Simulation summary

r2SCAN gives hexagonal ordered In0.25Ga0.75N in P63mc a net magnetic moment μ of 0.0 μB/atom.
r2SCAN+rVV10 gives monoclinic B2S2Se in C2 a net magnetic moment μ of 0.0 μB/atom.
r2SCAN predicts that Fe4CoRh3 in Im-3m has a net magnetic moment μ of 2.2 μB/atom.
r2SCAN+rVV10 predicts that triclinic HgNbSe3 in P1 has a net magnetic moment μ of 0.0 μB/atom.
r2SCAN+rVV10 predicts that orthorhombic Ag2S3SnZn in Ima2 has a net magnetic moment μ of 0.0 μB/atom.
r2SCAN predicts that monoclinic AsGeV2 in P21/m has a net magnetic moment μ of 0.0 μB/atom.
r2SCAN predicts that tetragonal MnPo in P4/nmm has a net magnetic moment μ of 0.0 μB/atom.
r2SCAN gives orthorhombic GeMn2Sr in Pmmn a net magnetic moment μ of 0.1 μB/atom.